{"formula": "Al1 Cu1 La4 O8", "sg": "C2/m", "case": "-1.2% biaxial strain in the (010) plane", "xc": "PBEsol", "cell volume per atom [Å3/atom]": 13.2}
{"formula": "Co2 Ge1 Tb1", "sg": "Pnma", "xc": "PBE", "cell volume per atom [Å3/atom]": 15.9}